Simulation summary

Zn on Si's site in diamond cubic Si (Fd-3m) (charge -1, spin 1/2, about Cs symmetry, nucleus: Si with 4 Si at 2.36 to 2.37 Å, 3.81 Å from the atom with the most spin, mean of 2 alike) was studied in hybrid DFT (HSE06) (remark: the isotropic part lacks core polarization), where its ²⁹Si isotropic hyperfine coupling constant equals -16.5 MHz and its ²⁹Si anisotropic HFCC A_aniso (A∥ = A_iso + 2A_aniso) equals -4.89 MHz.